| Formula | Space group | Case | Method | Result |
|---|---|---|---|---|
| In<sub>2</sub>GaSb<sub>2</sub>As (010) surface | Cm | 4.5 Å thick layer | HSE06+D3(BJ) | E<sub>vac</sub> − E<sub>CBM</sub> 3.51 eV |
| NbWSSe<sub>3</sub> | P3m1 | neutral missing selenium atom (site 2 of 3), 24-atom cell, chemical potentials of the pure elements | rev-vdW-DF2 | defect formation energy 3.39 eV |